Simulation summary

Crystal; Symmetry; Case; Method; Remark; Initial-state Zn 2p core-level shift ΔE_B with respect to the perfect crystal for the atom at 2.9 Å from the defect centre [eV]; Initial-state Ga 2p core-level shift ΔE_B with respect to the perfect crystal for the atom at 4.1 Å from the defect centre [eV]; Initial-state Ga 2p core-level shift ΔE_B with respect to the perfect crystal for the atom at 4.7 Å from the defect centre [eV]; Initial-state Zn 2p core-level shift ΔE_B with respect to the perfect crystal for the atom at 4.7 Å from the defect centre [eV]
IGZO; P2/m, No. 10; Li incorporated on the Zn sublattice paired with Sn incorporated on the In sublattice, row-type Ga/Zn order, net charge 0, at the In position surrounded by 6 O between 2.17 and 2.23 Å away; DFT-r2SCAN; such values missed their lab check, which had only other elements; -0.06; -0.25; -0.25; -0.22